Simulation summary

We ran r²SCAN+rVV10//rev-vdW-DF2 on the reaction Ru(Me-amd)2(CO)2* + O* → Ru(CH3NC(CH3)NCH2)(Me-amd)(CO)2* + OH* on Ru(0001) (Me-amd: N,N'-dimethylacetamidinate) (remark: the same calculation in rev-vdW-DF2 missed its lab check) and found that its transition-state energy relative to the separately adsorbed reactants is 1.69 eV.
When the conversion of adsorbed CH3CH and adsorbed oxygen into adsorbed CH2CH and adsorbed OH on Mo(111) is calculated with rev-vdW-DF2 (remark: this method missed its lab check), the transition-state energy relative to the separately adsorbed reactants is 0.97 eV.
We ran r²SCAN+rVV10//rev-vdW-DF2 on the reaction Al(CH3)3Cl* + Rh(PF3)2* → Rh(CH3)(PF3)2* + Al(CH3)2Cl* on Rh(111) (remark: the same calculation in rev-vdW-DF2 missed its lab check; a pose with a barely broken bond is lower; a lower path, on which other bonds change too, may exist; only an estimate, as no saddle converged; the slab's lower magnetic state isn't used) and found that its transition-state energy relative to the separately adsorbed reactants is 0.15 eV.
When the reaction Ir(cod)(Cp)* + H* → Ir(cod)* + CpH* on Ir(111) (cod: 1,5-cyclooctadiene) is calculated with optB88-vdW//rev-vdW-DF2 (remark: the same calculation in rev-vdW-DF2 missed its lab check; the path may rise further; only an estimate, as no saddle converged), the transition-state energy relative to the separately adsorbed reactants is 1.26 eV.